DFT results

crystal; symmetry; system; functional; remark; initial-state Zr 3d binding-energy shift with respect to the pristine crystal [eV]
ordered Hf0.5Zr0.5O2; Pc, #7; defect pair of Hf-site W and an O vacancy, polar orthorhombic phase, Hf and Zr in alternate (001) planes, charge -2, on the O site with 2 Zr at 2.04 to 2.16 Å and 1 Hf at 2.13 Å, atom: Zr with 6 O at 2.19 to 2.50 Å and 1 W at 2.70 Å, 1.8 Å from the defect; r2SCAN ΔSCF; such values missed their lab check, which had only other elements; -1.27